Simulation summary

Hf3ZrS5Se3 (Cm), scandium incorporated on the hafnium sublattice (ScHf) (next to 4 S and 2 Se), 1 of 6 replaced by r2SCAN+D3(BJ)-ATM (remark: doubtful) -> substitution energy E_sub 0.4 eV
HgZnSeTe (R3m) by DFT (LDA) -> E_f -0.3 eV per atom
yttrium boride (YB2) (Cmmm) by DFT-PBEsol -> lattice parameter a 3.272 Å, b 5.669 Å, lattice parameter c 3.825 Å, ρ 5.173 g/cc, average nearest-neighbor distance 2.155 Å, average nearest-neighbor distance around Y (CN = 12) 2.689 Å; vs expt.: YB2 (AlB2 type, P6/mmm): density = 5.07 g/cm³ (calculated from lattice constants, X-ray density)
ordered Hf0.8Zr0.2N (I4/m) by r2SCAN+rVV10 -> electronic density of states near the Fermi level (within about 0.4 eV) 0.298 states/eV per atom